First-principles data

K2PbHgBr6 [R3] by r2SCAN+rVV10 -> in-plane (ab) hole effective mass 0.81 mₑ, effective mass of holes in the c direction 0.76 mₑ
LaMoN3 [P21/m] by DFT-r2SCAN -> nitrogen 2p occupation number per atom 3.9, centroid of the occupied N 2p PDOS (E_VBM = 0) -2.27 eV